Simulation summary

vitreous GeSe, reaction Ge-Ge + CH3OH → Ge-OCH3 + H-Ge of one molecule with one Ge-Ge bond, at one 2.72 Å bond picked as typical, with the attacked Ge bonded to 2 Se and 1 Ge, and the leaving Ge to 2 Se and 2 Ge at angles of 114°, 115° and 127° to the bond, before the molecule comes by r2SCAN+rVV10 (remark: a learned potential made the glass) -> net Bader charge of the germanium atom under attack 0.58 e, Bader charge of the leaving germanium 0.46 e